Simulation summary

PBEsol run on ZnIrMg, slab cut parallel to the (110) plane, about 9 Å thick, with Al for the outermost Mg finished: work function = 4.84 eV
LDA run on RuW4V5, slab cut parallel to the (101) plane, about 9 Å thick ({510} on the underlying cubic axes), with Ta for the outermost V finished: work function = 3.54 eV
r2SCAN run on ordered CoGa0.75Al0.25 [P4/mmm], (110) face, 8.0 Å film finished: work function = 4.96 eV
vdW-DF2 run on IrTa4 [I4/m], (100) face, 10.7 Å film finished: work function = 3.52 eV
HISS run on Ru5TaSi4 [P4/mmm], (110) face, 8.2 Å film finished: work function = 4.89 eV
r2SCAN run on NbTa2C3 [P-3m1], (10-10) face, 10.9 Å film finished: work function = 4.22 eV
r2SCAN run on PtIr2Ti3, slab cut parallel to the (101) plane, about 11 Å thick ({301} on the underlying tetragonal axes) finished: work function = 4.19 eV
PBEsol run on CuSc2Y, slab cut parallel to the (110) plane, about 8 Å thick (on the ordered crystal's own axes), with Hf for the outermost Sc finished: work function = 3.69 eV
r2SCAN run on Pt2PdTe6, (11-20) film, about 10 Å thick ({10-10} on the underlying hexagonal axes), with Se for the outermost Te finished: work function = 5.41 eV
r2SCAN run on Zn2La3Sr [P4/mmm], (101) face, 14.5 Å film finished: work function = 3.04 eV
WC run on ZnAu2MgBa, slab cut parallel to the (100) plane, about 9 Å thick, with Ag for the outermost Au finished: work function = 2.73 eV
PBEsol run on TbTl3 [Pm-3m], (111) surface, 5.4 Å film (remark: not the ground state) finished: work function = 3.48 eV
r2SCAN run on Ir2CoNi [I-4m2], (100) surface, 3.6 Å film finished: work function = 5.11 eV
r2SCAN run on AlCa2Sr [P4mm], (110) face, 10.9 Å film finished: work function = 2.74 eV
optPBE-vdW run on copper(II) oxide (CuO) [I4/m], (100) face, 10.3 Å film finished: work function = 5.00 eV [experiment: CuO (C2/c): work function 5.34 eV (photoemission)]
r2SCAN run on MoTa4, slab cut parallel to the (100) plane, about 11 Å thick ({210} on the underlying cubic axes), with Zr for the outermost Ta finished: work function = 3.56 eV
vdW-DF3-opt2 run on Mo13W2 [P-1], (110) face, 8.4 Å film (remark: doubtful: a label or description may not fit the structure that was computed) finished: work function = 4.03 eV
LDA run on Sr5O4 [I4/m], (101) face, 8.8 Å film finished: work function = 2.81 eV
optPBE-vdW run on Zn3Au2Sc2, slab cut parallel to the (100) plane, about 9 Å thick (on the ordered crystal's own axes) finished: work function = 3.86 eV
HSEsol run on Ga4CuNi2Y [R-3m], (11-20) face, 10.1 Å film finished: work function = 4.34 eV
HSE03 run on Rh4Ni3Ge [I4/mmm], (100) surface, 7.6 Å film (remark: doubtful) finished: work function = 4.75 eV
LDA run on Al3ZnCo2 [P4/mmm], (101) face, 5.5 Å film (remark: doubtful) finished: work function = 4.27 eV
PBEsol run on Ga3NiCo2 [P4/mmm], (110) face, 5.9 Å film finished: work function = 4.89 eV
r²SCAN+SOC run on Zn3Cu2Nb [P4/mmm], (110) face, 8.0 Å film finished: work function = 4.38 eV